When ordered In0.25Ga0.5Al0.25Sb0.75As0.25 (Cm, no. 8) is calculated with PBE+D3 (remark: doubtful: it includes the strain energy of another functional's geometry), the ΔH_mix relative to InGa2AlSb4 (Cm) and InGa2AlAs4 (Cm) is 26.48 meV/atom.